At the r2SCAN+rVV10 level, GeBiSb3Te7 (space group P3m1) shows a computed minimum direct band gap of 0.462 eV.